Computed values

GGA-PBEsol predicts that Mn on the Fe site (MnFe) in MgFeIr2 in P4/mmm (1 of 8 replaced) has a lattice constant a of 2.742 Å, a lattice constant c of 7.340 Å, a mean distance from the doped site to its 12 nearest neighbours of 2.606 Å and a change in volume per atom of 0.024 %.
LDA gives a neutral vacant Ga site (VGa) (site 1 of 2) in InGa4AlSb6 in P2 (relative to the pure elements, supercell of 24 atoms) (remark: doubtful: it includes the strain energy of another functional's geometry) a formation energy of 2.12 eV.
r²SCAN predicts that Mg on the Al site (MgAl) (next to 4 N) in Al3N2As in P63mc (1 of 24 replaced) has a lattice constant a of 3.366 Å, a lattice constant c of 16.91 Å, a mean distance from the doped site to its 4 nearest neighbours of 2.113 Å and a change in volume per atom of 0.074 %.
HSEsol gives the (110) surface of MoRh3Zn2 in P4/mmm (8.0 Å film) a density of states within about 0.2 eV of the Fermi level of 0.416 states/eV per atom.